Tl2MnGaO6 (space group P1, triclinic) was studied in HSE, where its calculated band gap equals 1.25 eV.
ZnPdF6 (space group R-3, rhombohedral) was studied in HSE, where its calculated band gap equals 3.87 eV.
Within HSE, AcCr(PO4)2 (space group P-3, trigonal) is found to have a calculated band gap of 5.38 eV.
WCoSi (space group Pnma) was studied in r²SCAN, where its calculated band gap equals 0.00 eV.
Ba2CuMn2F14 (space group C2/c) was studied in r2SCAN+U, where its calculated band gap equals 2.66 eV.
Within HSE, K2Mn(SeO4)2·2H2O (space group P-1, triclinic) is found to have a calculated band gap of 4.22 eV.
CuHPO4 (space group R-3, rhombohedral) was studied in HSE, where its calculated band gap equals 4.18 eV.
Within HSE, HgAlBr4 (space group P-1, triclinic) is found to have a calculated band gap of 3.33 eV.
Within HSE, (N2H5)2(C2N8) (space group P-1) is found to have a calculated band gap of 5.50 eV.
Within r²SCAN, Cu8Zn2Al (space group C2/m) is found to have a calculated band gap of 0.00 eV.
WMo2Te4Se2 (space group P-6m2, hexagonal) was studied in HSE, where its calculated band gap equals 0.90 eV.
Cs4Rb3NaCl8 (space group R-3m, rhombohedral) was studied in HSE, where its calculated band gap equals 6.13 eV.
Cs2Ni2US4 (space group C2/m, monoclinic) was studied in HSE, where its calculated band gap equals 0.78 eV.
Co3O2F4 (space group P-1, triclinic) was studied in HSE, where its calculated band gap equals 1.98 eV.
Ba2HI2F (space group P-4m2) was studied in HSE, where its calculated band gap equals 4.53 eV.
Within HSE, Tl2Ag2NpSe4 (space group C2/m, monoclinic) is found to have a calculated band gap of 1.50 eV.